Au2In3 (P-3m1), Ag substituting for Au, 16.7% Ag
functional: DFT-PBEsol
density of states N(E) averaged over approximately EF ± 0.4 eV: 0.344 states/eV per atom

AgAu2In2Sn (P-4m2, no. 115)
functional: DFT (LDA)
remark: doubtful
density of states N(E) averaged over approximately EF ± 0.4 eV: 0.393 states/eV per atom

CdGdPd2 (Fm-3m, no. 225)
functional: HLE17
density of states N(E) averaged over approximately EF ± 0.4 eV: 1.466 states/eV per atom
electron spin polarization in an energy window around EF: -66.98 %
highest spin magnetic moment among all atomic sites: 6.516 Bohr magnetons

Al8Hf3W (Cm, no. 8), neutral vacant Hf site (Va_Hf) (next to 12 Al and 4 Hf), 36-atom cell
functional: DFT-PBEsol
density of states N(E) averaged over approximately EF ± 0.4 eV: 0.487 states/eV per atom

In3Mg8 (C2/m, no. 12)
functional: DFT-r2SCAN
density of states N(E) averaged over approximately EF ± 0.4 eV: 0.379 states/eV per atom

BiTe3Y4 (Cmmm, no. 65)
functional: DFT-HSE06
density of states N(E) averaged over approximately EF ± 0.4 eV: 0.441 states/eV per atom
isotropic shear modulus μ (Hill approximation): 29.87 GPa
Young's modulus (Voigt–Reuss–Hill average): 77.66 GPa
Poisson's ratio νH in the Hill approximation: 0.300
polycrystalline longitudinal sound velocity: 3.958 km s⁻¹
polycrystalline shear wave velocity: 2.116 km s⁻¹

Hf2PtAl2 (P4/mbm), neutral Pt interstitial, 40-atom cell
functional: DFT-r2SCAN
density of states N(E) averaged over approximately EF ± 0.4 eV: 0.302 states/eV per atom

Sr4Pd8Bi3Sb (Fmm2)
functional: DFT-r2SCAN
density of states N(E) averaged over approximately EF ± 0.4 eV: 0.440 states/eV per atom
ΔH_mix relative to SrPd2Bi (Pmmn) and SrPd2Sb (Pmmn): 0.282 meV per atom

PdPtSi2 (Pmn2_1, no. 31)
functional: DFT (LDA)
density of states N(E) averaged over approximately EF ± 0.4 eV: 0.272 states/eV per atom

Mg2Pd8Zn (P4/mmm, no. 123), Au on the Mg site (Au_Mg), 12.5% Au
functional: optPBE-vdW
density of states N(E) averaged over approximately EF ± 0.4 eV: 0.788 states/eV per atom

ZnGa3Al12 (P4/mmm)
functional: DFT-r2SCAN
remark: doubtful
density of states N(E) averaged over approximately EF ± 0.4 eV: 0.397 states/eV per atom

D024 TiPt3 (P63/mmc), Sb substituting for Pt (site 1 of 2), 1 in 24
functional: DFT-HSE06
density of states N(E) averaged over approximately EF ± 0.4 eV: 0.360 states/eV per atom

MgScCo4B4 (P4/mmm), neutral Co-on-B antisite (site 1 of 2), 40-atom cell
functional: DFT-r2SCAN
density of states N(E) averaged over approximately EF ± 0.4 eV: 0.481 states/eV per atom

MoS3SeTa (P3m1, no. 156), neutral antisite Se on the S sublattice (Se_S) (site 4 of 6), 36-atom cell
functional: SG4
density of states N(E) averaged over approximately EF ± 0.4 eV: 0.361 states/eV per atom

CuIn2Ni2 (P-3m1, no. 164), Co on the Cu site (Co_Cu), 1 in 6
functional: HISS
density of states N(E) averaged over approximately EF ± 0.4 eV: 0.350 states/eV per atom
electron spin polarization in an energy window around EF: -6.23 %
highest spin magnetic moment among all atomic sites: 2.073 Bohr magnetons

CoPd3 (P4/mmm), Ag substituting for Pd (next to 12 Pd), 1 in 24
functional: DFT-HSE06
density of states N(E) averaged over approximately EF ± 0.4 eV: 0.309 states/eV per atom
electron spin polarization in an energy window around EF: -27.42 %
highest spin magnetic moment among all atomic sites: 2.449 Bohr magnetons

SrCaPd4In2 (P-6m2), neutral Ca-on-Sr antisite, 32-atom cell
functional: DFT-PBEsol
density of states N(E) averaged over approximately EF ± 0.4 eV: 0.464 states/eV per atom

Al16Ir7Ti6 (Fm-3m, no. 225), Au on the Ir site (Au_Ir) (site 1 of 2), 1 in 7
functional: vdW-DF-cx
density of states N(E) averaged over approximately EF ± 0.4 eV: 0.420 states/eV per atom

Cu6NbTe8W (P-4m2, no. 115), neutral vacant Cu site (Va_Cu) (site 2 of 3), 32-atom cell
functional: DFT-HSE06
remark: doubtful: a missing or small moment may come from starting with too little spin, or none
density of states N(E) averaged over approximately EF ± 0.4 eV: 0.353 states/eV per atom

TaCo4Al3 (I4/mmm)
functional: r2SCAN+rVV10
density of states N(E) averaged over approximately EF ± 0.4 eV: 0.335 states/eV per atom
electron spin polarization in an energy window around EF: 43.97 %
highest spin magnetic moment among all atomic sites: 0.759 Bohr magnetons

GeLa2Ni2P (Amm2, no. 38)
functional: BEEF-vdW
density of states N(E) averaged over approximately EF ± 0.4 eV: 0.683 states/eV per atom

Co2Cu2Ni3 (Cm, no. 8)
functional: BLYP
density of states N(E) averaged over approximately EF ± 0.4 eV: 1.085 states/eV per atom
electron spin polarization in an energy window around EF: -61.60 %
highest spin magnetic moment among all atomic sites: 1.592 Bohr magnetons

B2Cr2Ni (Immm, no. 71), Co on the Ni site (Co_Ni), 1 in 7
functional: r2SCAN+rVV10
density of states N(E) averaged over approximately EF ± 0.4 eV: 0.593 states/eV per atom

Au3CaY2 (P4/mmm, no. 123)
functional: MS-PBEl
density of states N(E) averaged over approximately EF ± 0.4 eV: 0.559 states/eV per atom

Au8Ag3Al2 (Cmmm), Si substituting for Al, 1 in 4
functional: DFT-r2SCAN
density of states N(E) averaged over approximately EF ± 0.4 eV: 0.297 states/eV per atom

Rh6Si4Y (P-6m2, no. 187), Pd on the Rh site (Pd_Rh) (4-fold site), 1 in 18
functional: optB88-vdW
density of states N(E) averaged over approximately EF ± 0.4 eV: 0.368 states/eV per atom

MnPt6Y (P4/mmm, no. 123), Zn on the Pt site (Zn_Pt) (next to 4 Mn and 8 Pt), 1 in 24
functional: DFT-HSE06
density of states N(E) averaged over approximately EF ± 0.4 eV: 0.488 states/eV per atom
electron spin polarization in an energy window around EF: -2.80 %
highest spin magnetic moment among all atomic sites: 4.420 Bohr magnetons

Y3Ag2Al7 (C2/m), Pb substituting for Al (6-fold site), 1 in 21
functional: r2SCAN+rVV10
density of states N(E) averaged over approximately EF ± 0.4 eV: 0.318 states/eV per atom

Ca3Ga4Mg2 (C2/m, no. 12)
functional: DFT-r2SCAN
density of states N(E) averaged over approximately EF ± 0.4 eV: 0.445 states/eV per atom

Ge2HfTa2Ti (I4mm, no. 107), Pb on the Ta site (Pb_Ta), 1 in 10
functional: r2SCAN+SOC
density of states N(E) averaged over approximately EF ± 0.4 eV: 0.477 states/eV per atom

Sc5SiTe5 (P-1), P substituting for Te (site 3 of 3), 1 in 15
functional: SCAN+rVV10
density of states N(E) averaged over approximately EF ± 0.4 eV: 0.248 states/eV per atom

Ra2SrPtO6 (radium strontium platinum oxide) (No. 225), Y incorporated on the Ra sublattice, substitution level 1/8
functional: r2SCAN+SOC
density of states N(E) averaged over approximately EF ± 0.4 eV: 0.527 states/eV per atom